First-principles data

| compound | symmetry | case | functional | density of states within about 0.4 eV of the Fermi level [states/eV per atom] | spin polarisation near the Fermi level [%] | net spin moment of the cell [μB] | largest spin moment on one atom [μB] |
|---|---|---|---|---|---|---|---|
| Co4PtNi15 | P4/mmm | Ga_Co defect (site 1 of 2), 12.5% Ga-doped | PBEsol | 1.351 | -63.43 | 30.45 | 1.774 |